DFT results

- Li₂Ba₂PAs in P6̄m2: CAM-B3LYP computed band gap 4.22 eV
- BaSr3AsSe2I in Pm: HSE06 hybrid DFT formation energy -1.90 eV per atom
- HfTaB₄ in Pmmm: mBEEF density of states within about 0.2 eV of the Fermi level 0.220 states/eV per atom
- HfNb₂S₆ in P3̄1m: HSE06+D3(BJ) (remark: without LO-TO splitting) highest zone-center phonon frequency 399 cm⁻¹